formula & case & method & remark & result \\
\hline
zinc-doped Hf$_{0.5}$Zr$_{0.5}$O$_{2}$, monoclinic P21/c polymorph, 3.12% cation-site substitution, 1.56% of O sites vacant as compensation & stress-free, one quasi-random Zr16Hf15ZnO63 cell & r²SCAN & not checked against measurements & direction-averaged optical permittivity 4.66 \\
formation of [Ru(C$_{10}$H$_{8}$N$_{2}$)(H$_{2}$O)$_{4}$]³⁺ from [Ru(H$_{2}$O)$_{6}$]³⁺ and C$_{10}$H$_{8}$N$_{2}$ in aqueous solution with release of 2 H$_{2}$O & ligand, in any protonation state: 2,2′-bipyridine & ωB97M-V/C-PCM//B3LYP-D4 with no outer waters & the same calculation in ωB97M-V/SMD missed its lab check & log stability constant (log₁₀ K) at 25 °C 30.5 \\
I in place of one Ru atom 2.3 Å below the stepped Ru(10-15) surface & - & rev-vdW-DF2 & metastable, as a structure with a displaced host atom lies over 1 eV lower & I height above the topmost atoms of the clean surface -2.21 Å; off-centre displacement of the iodine atom 0.08 Å; shortest d(I–Ru) 2.63 Å; Bader charge on I 0.20 e; greatest distance moved by a host atom 0.19 Å \\
gaseous GaHF2⁺ & doublet, rearranged, cation of: difluorohydridogallium & ωB97X-D3(BJ) & - & d(Ga–H) 2.741 Å; minimum Ga-F distance 1.718 Å \\
amorphous 5:1:3 indium-gallium-zinc oxide & metal atom (of those within 4 Å) whose 1s level changes most at interstitial H (charge +1) & LAK on r²SCAN geometries & such values missed their lab check; a learned potential made the glass; some sites aren't minima in HSE06; some sites include a lasting rearrangement of the glass & arithmetic mean of the unsigned ⁶⁷Zn quadrupole couplings C_Q (eQV_zz/h) at 6 such zinc sites 26.3 MHz; ⁶⁷Zn C_Q magnitude (min of 6 Zn sites) 17.4 MHz; maximum magnitude of the ⁶⁷Zn quadrupolar coupling constant C_Q over 6 sites where that atom is Zn 47.0 MHz; SD (1σ) of abs(C_Q) for ⁶⁷Zn over 6 Zn sites 12.9 MHz \\
bare (010) surface of NiSi (space group Pnma, b < a and b < c) & surface Si atom (bonded to 4 Ni and Si, and to C of the adsorbate; 0.2 Å above the adsorbate-free surface's top heavy atom) beside reacted AlHMe2 (split into CH4Al (on Ni and Si) and CH3 (on Si)), coverage 0.89 per nm² & r²SCAN+rVV10 & the thin slab distorts; the surface is metastable, as it has a lower form; other products may be lower & Si-Ni bond length (min) 2.26 Å; distance from Si to its farthest bonded Ni neighbor 2.47 Å; interatomic distance between bonded Si atoms 2.50 Å; interatomic distance of the Si-C bond (substrate to adsorbate) 1.89 Å \\
bare CoSi2(111), ending in a Si-Co-Si trilayer & surface Si atom (bonded to 2 Co and Si, and to O of the adsorbate; 0.1 Å above the adsorbate-free surface's top heavy atom) beside reacted N2O (split into N2 (on Co) and O (on Si)), coverage 0.91 per nm² & r²SCAN ΔSCF on r²SCAN+rVV10 geometries & its lab check passed, but had no case like this; other products may be lower & Si 2p3/2 core-level binding energy relative to E$_{F}$ (calibrated against one experimental peak) 99.17 eV; Si 2p3/2 binding energy shift relative to the substrate peak -0.22 eV; Si 2p3/2 BE shift from the substrate line (initial-state part only) -0.08 eV; relaxation contribution to the Si 2p3/2 chemical shift with respect to the substrate peak -0.14 eV \\
reaction Hf(N(CH3)2)2N* → Hf(N(CH3)2)N* + N(CH3)2* on Hf/N-terminated HfN(100) & - & harmonic transition-state theory on rev-vdW-DF2 & this method missed its lab check on barriers; the program warned about an electronic state; the saddle has no imaginary mode on a rigid slab & log10 of the reverse rate constant in s⁻¹ at 300 °C, per site at unit coverages 8.1 \\